## AlGaS₂Se [Cm], +0.5% isotropic strain within the (100) plane
r²SCAN results
E_strain: 0.324 meV atom⁻¹
mean biaxial stress (tension positive): 0.451 GPa

## HfSeH2 [R-3m], -1% biaxial strain in the (0001) plane
rev-vdW-DF2 results
E_strain: 2.102 meV atom⁻¹
mean biaxial stress (tension positive): -2.615 GPa

## RuYO₃ [Pnma], +2.4% isotropic strain within the (010) plane
MACE-MPA-0 (machine-learned potential) results
E_strain: 12.32 meV atom⁻¹
mean biaxial stress (tension positive): 6.906 GPa

## pyrite-type tin dioxide [Pa-3], shear strain of +2.25% between the [110] and [001] directions
PET-MAD-S 1.6 (machine-learned potential) results
E_strain: 2.124 meV atom⁻¹
τ: 2.758 GPa